According to DFT-r2SCAN, ScNb3O6 (space group P6322) has an E_form of -2.93 eV atom⁻¹.

At the r2SCAN+U+rVV10 level, CuScO3 (space group Pnma) shows an E_form of -2.21 eV atom⁻¹.

At the DFT-r2SCAN level, Mn4Al3Si5 (space group P2) shows an E_form of -0.21 eV atom⁻¹.

At the r2SCANh level, Cs3(P2O2F10)(PF6) (space group P-1) shows an E_form of -2.85 eV atom⁻¹.